Simulation summary

Task: estimate the r2SCAN+rVV10 result for the reaction O-[C4H12NSi]* + Hf(OiPr)4 → O-Hf(OiPr)3* + [C4H12NSi]OiPr (Hf(OiPr)4 = tetraisopropoxohafnium) at a full inhibitor layer of bis(dimethylamino)dimethylsilane (bound by SiMe2(NMe2)2 + H* → SiC4H12N* + C2H7N; 2.1 per nm²), less one molecule per cell, on a-SiO2 (4.1 OH/nm²) (supercell area of 1.45 nm²) (remark: not checked against measurements; an unconfirmed saddle; crowded by its periodic images; one patch of a glass that a learned potential made; the reference layer relaxed to a lower form; the slab has a lower form).
Answer: activation barrier (from the adsorbed state) 1.51 eV

Task: estimate the r2SCAN+rVV10 result for the etch step (*Si)2(*SiH)SiH + H(g) → (*Si)2SiH2 + *SiH• (H• breaking the Si-Si dimer bond; biaxially strained by -2%) on Si(100)-(2×1), with one H on each dimer atom (1.14 nm² cell) (remark: this method missed its lab check on barriers; for an etchant aimed at that atom, though a free one may go elsewhere; no saddle was found; semilocal DFT tends to lower or remove radicals' barriers).
Answer: activation barrier (from the start of the path) 0.00 eV

Task: estimate the ωB97M-V//r2SCAN+rVV10 result for the reaction Ru(tmm)(CO)3 → Ru(tmm)(CO)2* + CO (Ru(tmm)(CO)3 = tricarbonyl(trimethylenemethane)ruthenium) on amorphous Si3N4 with 4.3 F and 4.3 NH per nm² (1.16 nm² cell) (remark: r2SCAN+rVV10 missed its lab check on barriers; its edge-sharing tetrahedra may be unusually reactive; one patch of a glass that a learned potential made; the slab has a lower form).
Answer: activation barrier (from the adsorbed state) 2.10 eV and transition-state energy (relative to the separated reactants) 1.37 eV

Q: What does r2SCAN+rVV10 give for the reaction Cl* + H* → HCl(g) (recombinative desorption) at the two atoms of one dimer (Si-Cl and Si-H) on H-terminated Si0.5Ge0.5(001)-(2×1) apart from the reaction site (surface supercell of 2.46 nm²) (remark: this method missed its lab check on barriers; no saddle was found; one random arrangement of the alloy)?
A: The activation barrier is 3.02 eV.

Task: estimate the optB88-vdW//r2SCAN+rVV10 result for the reaction Ru(chd)(CO)3 → RuC8H7O2* + H* + CO* (in which further bonds part too; Ru(chd)(CO)3 = tricarbonyl(1,3-cyclohexadiene)ruthenium) on clean copper (111) surface (supercell area of 0.88 nm²) (remark: r2SCAN+rVV10 missed its lab check on barriers; a lower, reacted state exists).
Answer: activation barrier (from the adsorbed state) 1.34 eV

Task: estimate the rev-vdW-DF2//r2SCAN+rVV10 result for the reaction In(CH3)3(g) → In(CH3)2* + CH3* (dissociative adsorption; In(CH3)2 goes to the N atom and CH3 to the Ga atom) at two bonded surface atoms (bare Ga and bare N) on adsorbate-free GaN(11-20) (surface supercell of 1.14 nm²) (remark: r2SCAN+rVV10 missed its lab check on barriers; a lower path may exist).
Answer: activation barrier (from the adsorbed state) 0.40 eV, transition-state energy (relative to the separated reactants) -1.21 eV and reverse barrier 0.66 eV

Task: estimate the optB88-vdW//r2SCAN+rVV10 result for the reaction O-H* + Ru(C6H6)(chd) → O-Ru(C6H6)(chd·H)* (Ru(C6H6)(chd) = (benzene)(1,3-cyclohexadiene)ruthenium) on a-MoO3 with 4.1 OH/nm² (Mo native oxide model) (supercell area of 1.46 nm²) (remark: r2SCAN+rVV10 missed its lab check on barriers; a lower path may exist; from a constrained structure, not a true saddle; its electronic state is in doubt; one patch of a glass that a learned potential made).
Answer: activation barrier (from the adsorbed state) 1.66 eV and transition-state energy (relative to the separated reactants) -0.26 eV

Q: What does HSE06-D3(BJ)//r2SCAN+rVV10 give for the ligand transfer F* + TiCl4 → Cl* + TiFCl3, which hands Cl to a top Al atom (originally bonded to 2 O and 2 F) on fluorinated α-Al2O3 (0001) surface with an F coverage of 10.2 nm⁻² (cell area 1.37 nm²) (remark: r2SCAN+rVV10 missed its lab check on barriers; a higher saddle may lie on the way; a lower path may exist; the starting site has a lower form)?
A: The activation barrier (from the adsorbed state) is 0.07 eV, the transition-state energy (relative to the separated reactants) is -0.86 eV, the reverse barrier (from the adsorbed products) is 0.19 eV and the overall barrier (largest rise from any state to a later one, desorption included) is 0.99 eV.

Q: What does HSE06-D3(BJ)//r2SCAN+rVV10 with a ωB97M-V cluster correction give for the reaction SiHCl3(g) → SiHCl2* + Cl* (dissociative adsorption) at the two atoms of one dimer (bare Ge and bare Ge) on otherwise Cl-passivated Ge(001)-2×1 surface (surface supercell of 2.56 nm²) (remark: r2SCAN+rVV10 missed its lab check on barriers)?
A: The activation barrier (from the adsorbed state) is 0.87 eV, the transition-state energy (relative to the separated reactants) is 0.05 eV, the reverse barrier is 1.46 eV and the overall barrier (largest rise from any state to a later one) is 0.87 eV.

Q: What does PBE0-D3(BJ) on r2SCAN+rVV10 geometries give for the reaction Si-C + H2O → Si-OH + H-C of one molecule with one Si-C bond in hydrogenated amorphous silicon carbonitride (SiCN:H) with 21% H (modelled as Si46N32C26H28) (at one 1.92 Å bond picked for a low transition state, with the attacked Si bonded to 2 N and 2 C, and the leaving C to 1 H and 3 Si at angles of 84°, 111° and 113° to the bond) (remark: barely checked against measurements; the glass is a bond-switching model; other bonds change too; this glass's gap and easiest reactions may be those of defects; probably about 0.2 eV too low, to judge by coupled cluster on molecules; the highest of 2 saddles; a higher saddle may lie on the way)?
A: The activation barrier (from the molecule's lowest state beside the bond) is 0.52 eV.

Q: What does r2SCAN+rVV10 give for the reaction BuPO3H2 → C4H10O3P* + H* (by C-H scission; BuPO3H2 = butylphosphonic acid) on clean molybdenum (110) surface (supercell area of 1.12 nm²) (remark: this method missed its lab check on barriers)?
A: The activation barrier (from the adsorbed state) is 0.75 eV and the transition-state energy (relative to the separated reactants) is -1.27 eV.

Task: estimate the optB88-vdW//r2SCAN+rVV10 result for the reaction PhSH → SH* + C6H5* (PhSH = benzenethiol) on clean TiN(100) (supercell area of 1.16 nm²) (remark: r2SCAN+rVV10 missed its lab check on barriers).
Answer: activation barrier (from the adsorbed state) 0.74 eV and transition-state energy (relative to the separated reactants) -0.44 eV

Q: What does r2SCAN+rVV10 give for the reaction Si(OH)(OtBu)3 → Si(OtBu)3* + OH* (Si(OH)(OtBu)3 = tris(tert-butoxy)(hydroxy)silane) on clean ruthenium (0001) surface (supercell area of 1.01 nm²) (remark: this method missed its lab check on barriers; a lower path may exist; crowded by its periodic images)?
A: The activation barrier (from the adsorbed state) is 0.84 eV and the transition-state energy (relative to the separated reactants) is -0.93 eV.

Task: estimate the ωB97M-V//r2SCAN+rVV10 result for the reaction C5H13O3Si* + H2 → C5H14O3Si + H* at a full inhibitor layer of trimethoxy(propyl)silane (bound by Si(nPr)(OMe)3 + H* → SiC5H13O2* + CH4O; 1.6 per nm²) on a-Ta2O5 (4.7 OH/nm²) (supercell area of 1.27 nm²) (remark: r2SCAN+rVV10 missed its lab check on layers' densities and losses; one patch of a glass that a learned potential made; the slab has a lower form).
Answer: activation barrier (from the adsorbed state) 2.02 eV, transition-state energy (relative to the separated reactants) 1.94 eV, reaction energy (from the separated reactants to the adsorbed products) 1.68 eV, reaction energy (from the separated reactants to the separated products) 3.02 eV and desorption energy of the gaseous product 1.33 eV

Task: estimate the RPBE//r2SCAN+rVV10 result for the reaction Sn (second layer) + Si (top layer) → Sn (top layer) + Si (second layer) (direct exchange between the top two layers; the two bonded atoms swap places directly, with no adatom or vacancy to help) on Cl-terminated Si(001)-(2×1) under −1.5% biaxial strain (surface supercell of 2.29 nm²) (remark: not checked against measurements).
Answer: activation barrier 2.31 eV, reverse barrier 2.43 eV and overall barrier (largest rise from any state to a later one) 2.40 eV

Task: estimate the HSE06-D3(BJ)//r2SCAN+rVV10 result for the reaction C2H5* → C2H4 + H* at a full inhibitor layer of iodoethane (bound by EtI → C2H5* + I*; 1.7 per nm²) on a-HfO2 (6.7 OH/nm²) (supercell area of 1.19 nm²) (remark: r2SCAN+rVV10 missed its lab check on layers' densities and losses; one patch of a glass that a learned potential made).
Answer: activation barrier 2.23 eV, reaction energy (to the adsorbed products) 1.12 eV, reaction energy (to the separated products) 1.66 eV and desorption energy of the gaseous product 0.55 eV

Q: What does HSE06-D3(BJ)//r2SCAN+rVV10 give for the reaction SiH2Cl* → SiH2* + Cl* (decomposition of an adsorbed fragment; the group's Cl moves to a surface Ge atom that is three or more bonds from its site, and its Si atom bonds to a surface Ge atom that is two bonds from its site) at the two atoms of one dimer (Ge-SiH2Cl and Sn-Cl) on otherwise clean Ge(001)-(2×1) surface (surface supercell of 2.56 nm²) (remark: r2SCAN+rVV10 missed its lab check on barriers; a higher saddle may lie on the way; a lower path may exist; a state with two lone dangling bonds may have a lower, spin-polarized form; other bonds change too)?
A: The activation barrier is 1.40 eV and the reverse barrier is 0.77 eV.

Q: What does ωB97M-V//r2SCAN+rVV10 give for the reaction Hf(NMe2)4 → Hf(NMe2)3* + NMe2* (Hf(NMe2)4 = tetrakis(dimethylamido)hafnium) on hydroxylated m-ZrO2(-111) surface (4.5 bridging OH/nm²) (supercell area of 1.33 nm²) (remark: r2SCAN+rVV10 missed its lab check on barriers; includes a rearrangement of the surface)?
A: The activation barrier (from the adsorbed state) is 1.49 eV.

Task: estimate the r2SCAN+rVV10 result for the etch step CCl4(g) → CCl3 (near the surface, with no covalent bond to it) + Cl (on 1 Co and 1 Si) (CCl4 breaking its C-Cl bond) on CoSi2(111) (clean, Si-Co-Si termination) (cell area 1.10 nm²) (remark: not checked against measurements; the path was followed in a higher electronic state).
Answer: activation barrier (from the adsorbed state) 0.13 eV, transition-state energy (relative to the separated reactants) -0.28 eV, reverse barrier 0.73 eV and overall barrier (largest rise from any state to a later one) 0.13 eV

Q: What does HSE06-D3(BJ)//r2SCAN+rVV10 give for the reaction N-H* + N-Hf(NH2)3* → (N)2Hf(NH2)2* + NH3 (condensation; following N-H* + HfCl4 → N-HfCl3* + HCl and then N-HfCl3* + NH3 → N-HfCl2(NH2)* + HCl and then N-HfCl2(NH2)* + NH3 → N-HfCl(NH2)2* + HCl and then N-HfCl(NH2)2* + NH3 → N-Hf(NH2)3* + HCl; the grafted Hf is bonded to one NH and one NH2 of the surface) on AlN(10-10) fully covered by NH2 on the top Al sites and H on the top N sites, one per site (surface supercell of 0.93 nm²) (remark: not checked against measurements)?
A: The activation barrier is 0.46 eV, the reverse barrier (from the adsorbed products) is 0.26 eV and the overall barrier (largest rise from any state to a later one, desorption included) is 1.45 eV.

Q: What does RPBE//r2SCAN+rVV10 give for the reaction GeH3* → GeH2* + H* (decomposition of an adsorbed fragment; the group's H moves to a surface Si atom that is three or more bonds from its site, and its Ge atom bonds to a surface P atom that is two bonds from its site) at the two atoms of one dimer (Si-GeH3 and Si-H) on otherwise clean Si(001)-2×1, with one P atom in the nearest like top site that isn't bonded to the site (2.36 nm² cell) (remark: r2SCAN+rVV10 missed its lab check on barriers; a bare dimer is flat rather than buckled in some state; a spin crossing wasn't calculated; a structure isn't fully relaxed; its electronic state is in doubt)?
A: The activation barrier is 0.83 eV and the reverse barrier is 0.87 eV.

Q: What does r2SCAN+rVV10 give for the reaction O-H* + B2H6 → O-BH2* + BH3* + H2 (with further changes of bonds) on amorphous Si2N2O (1.7 NH2/nm², 3.4 OH/nm², 3.4 NH/nm²) (supercell area of 1.18 nm²) (remark: this method missed its lab check on barriers; a lower path may exist; its edge-sharing tetrahedra may be unusually reactive; one patch of a glass that a learned potential made; other bonds change too; the slab has a lower form)?
A: The activation barrier (from the adsorbed state) is 0.84 eV and the transition-state energy (relative to the separated reactants) is 0.46 eV.

Q: What does HSE06-D3(BJ)//r2SCAN+rVV10 give for the ligand transfer F* + SiCl4 → Cl* + SiFCl3, which hands Cl to a top Ti atom (originally bonded to 4 O and 2 F) on fluorinated anatase TiO2(101) at an F density of 10.3 per nm² (cell area 1.16 nm²) (remark: r2SCAN+rVV10 missed its lab check on barriers)?
A: The activation barrier (from the adsorbed state) is 1.48 eV, the transition-state energy (relative to the separated reactants) is 1.00 eV, the reverse barrier (from the adsorbed products) is 1.77 eV and the overall barrier (largest rise from any state to a later one, desorption included) is 1.48 eV.

Task: estimate the ωB97M-V//r2SCAN+rVV10 result for the reaction O-ZnEt* → O-ZnH* + CH2=CH2 (β-hydride elimination; following O-H* + ZnEt2 → O-ZnEt* + C2H6; the grafted Zn is bonded to one O and one OH of the surface) on OH-covered wurtzite ZnO(0001) with 5.6 bridging OH groups per nm² (surface supercell of 1.08 nm²) (remark: not checked against measurements; the polar slab has an unscreened field).
Answer: activation barrier 1.95 eV and reverse barrier (from the adsorbed products) 0.90 eV